| compound | space group | case | functional | remark | result |
|---|---|---|---|---|---|
| Ni9TiZrY | No. 160 | (0001) plane strained biaxially by -1% | HISS | - | density of states within about 0.4 eV of the Fermi level 0.565 states/eV per atom |
| SnCoMn | No. 63 | - | HSE06 | doubtful: it relaxed to a cell whose proportions differ from the given one's by over 8% | volume 17 Å³ per atom |
| Co9ZrHf2 | No. 166 | - | r²SCAN | doubtful: a missing or small moment may come from starting with too little spin, or none | formation energy -0.1 eV per atom |
| Co5Zr | No. 216 | under uniaxial strain of -3.6% in the [111] direction, other dimensions fixed | PBEsol | - | density of states within about 0.2 eV of the Fermi level 1.297 states/eV per atom; spin polarisation near the Fermi level -67.65 %; largest spin moment on one atom 1.634 μB; magnetocrystalline anisotropy (positive for an easy axis) -0.047 meV/atom; magnetocrystalline anisotropy per volume (positive for an easy axis) -0.644 MJ/m³; orbital moment of the most magnetic element 0.067 μB |
| InScGe | No. 63 | - | PBEsol | - | formation energy -0.5 eV per atom |
| MgPtNiIn | F-43m | - | r²SCAN-L | - | volume 16 Å³ per atom |
| CuAu2As | No. 123 | - | MS0 | doubtful | mean Fermi velocity 8.093 10⁵ m/s |
| PuNaKCl6 | No. 8 | - | HSE06 | - | calculated band gap 3.2 eV |
| Co2V | No. 71 | - | PBEsol+SOC | - | magnetic moment 0.4 μB per atom |
| Lu4InGaN2 | P-6m2 | on the lattice of Y4InGaN2 | r²SCAN+SOC | - | density of states within about 0.2 eV of the Fermi level 0.469 states/eV per atom |
| Ni3CrAs2 | No. 72 | - | PBEsol | - | magnetic moment 0.0 μB per atom |
| delafossite silver aluminate | No. 166 | - | SevenNet-0 (machine-learned potential) | - | elastic constant C44 15.08 GPa; Poisson's ratio (Hill average) 0.345 |
| alpha-zinc phosphide | No. 137 | -3% (001) biaxial strain, out-of-plane dimension fixed | PET-OMAD-S+D3(BJ) (machine-learned potential) | - | energy relative to the unstrained cell 18.81 meV/atom; mean in-plane stress, positive in tension -6.130 GPa |
| Ti3Sr2BaO9 | No. 164 | (0001) plane strained biaxially by +1.6% | SevenNet-l3i5 (machine-learned potential) | - | volume 13 Å³ per atom |
| Zr6SiSb2 | No. 189 | - | r²SCAN | - | lattice constant a 7.563 Å; lattice constant c 3.949 Å; density 6.951 g/cm³; mean distance to the nearest neighbour 2.844 Å |
| Ge4Si7C | No. 156 | (0001) plane strained biaxially by +1.5% | PET-MAD-S 1.6 (machine-learned potential) | - | volume 20 Å³ per atom |